a single Mg adatom on Fe(100)
functional: transition-state theory on r²SCAN+rVV10 with RPBE's prefactor
remark: this method missed its lab check on barriers
per-path rate constant for hopping in the lowest-barrier direction at 25 °C: 2.2e+07 s⁻¹
per-path rate constant for hopping in the lowest-barrier direction at 100 °C: 2.5e+08 s⁻¹
per-path rate constant for hopping in the lowest-barrier direction at 250 °C: 3.8e+09 s⁻¹
per-path rate constant for hopping in the lowest-barrier direction at 400 °C: 1.7e+10 s⁻¹

isolated Pt adatom on W(110) under 1.5% biaxial compressive strain
functional: transition-state theory on RPBE with r²SCAN+rVV10's prefactor
remark: not checked against measurements
per-path rate constant for hopping in the lowest-barrier direction at 25 °C: 170 s⁻¹
per-path rate constant for hopping in the lowest-barrier direction at 100 °C: 15000 s⁻¹
per-path rate constant for hopping in the lowest-barrier direction at 250 °C: 2.6e+06 s⁻¹
per-path rate constant for hopping in the lowest-barrier direction at 400 °C: 4.4e+07 s⁻¹